| Compound | Symmetry | System | Functional | Remark | Result |
|---|---|---|---|---|---|
| Ge₂Te | No. 12 | - | DFT-PBEsol | - | density of states within about 0.4 eV of the Fermi energy 0.284 states/eV per atom |
| PdPtBi2O8 | P2/m | - | DFT (r2SCAN) | - | density of states within about 0.4 eV of the Fermi energy 0.330 states/eV per atom |
| WFeP₂ | No. 194 | - | hybrid DFT (HSE06) | doubtful: the average over energy may be far from the value at the Fermi level itself, and can even change the other way | density of states within about 0.4 eV of the Fermi energy 0.305 states/eV per atom |
| Co₂TiHfB₆ | No. 12 | - | r²SCAN+SOC | - | density of states within about 0.4 eV of the Fermi energy 0.231 states/eV per atom |
| ZnPtRhTi | No. 119 | - | DFT (r2SCAN) | - | density of states within about 0.4 eV of the Fermi energy 0.536 states/eV per atom |
| Ru₆PtCoSi₈ | No. 6 | - | DFT (r2SCAN) | - | density of states within about 0.4 eV of the Fermi energy 0.474 states/eV per atom; spin polarization near the Fermi level -9.77 %; largest atomic spin magnetic moment 0.747 μB |
| In₂Co | No. 70 | - | AM05 | - | density of states within about 0.4 eV of the Fermi energy 0.950 states/eV per atom |
| Pt₄HfSe₇Te₃ | No. 156 | lattice parameters set to HfSn₄Se₇Te₃ values | DFT (LDA) | - | density of states within about 0.4 eV of the Fermi energy 0.291 states/eV per atom |
| AsO2 | Pmna | - | r²SCAN-L | - | density of states within about 0.4 eV of the Fermi energy 0.026 states/eV per atom |
| Mn₅Au₆ | No. 71 | pressurized to 16 GPa | OFR2 | - | density of states within about 0.4 eV of the Fermi energy 0.492 states/eV per atom; spin polarization near the Fermi level 5.43 %; largest atomic spin magnetic moment 3.705 μB |
| MnScGe | No. 62 | - | hybrid DFT (HSE06) | - | density of states within about 0.4 eV of the Fermi energy 0.515 states/eV per atom; largest atomic spin magnetic moment 3.849 μB |
| orthorhombic perovskite SRO | - | under +3.38% shear between [010] and [100] | rMS-RPBEl | doubtful: the average over energy may be far from the value at the Fermi level itself, and can even change the other way | density of states within about 0.4 eV of the Fermi energy 0.820 states/eV per atom |
| Ni₄PdCoPt₂Si₄ | No. 38 | - | DFT-PBEsol | - | density of states within about 0.4 eV of the Fermi energy 0.352 states/eV per atom; energy relative to the I4mm ordering -5.818 meV per atom |
| Cu2VGaO4 | P-6m2 | - | BEEF-vdW | - | density of states within about 0.4 eV of the Fermi energy 0.312 states/eV per atom; spin polarization near the Fermi level 97.86 %; largest atomic spin magnetic moment 1.807 μB |
| Rh5Co7 | P3m1 | - | PBEsol+SOC | - | density of states within about 0.4 eV of the Fermi energy 1.229 states/eV per atom; largest atomic spin magnetic moment 1.862 μB; highest atom-resolved orbital moment mL in absolute value 0.091 μB |
| Ba6NiZn | P-31c | - | DFT (r2SCAN) | - | density of states within about 0.4 eV of the Fermi energy 1.129 states/eV per atom; Voigt–Reuss–Hill shear modulus 5.69 GPa; Hill-averaged Young's modulus 14.48 GPa; elastic tensor component C11 18.58 GPa; elastic tensor component C12 6.77 GPa; elastic tensor component C13 5.59 GPa |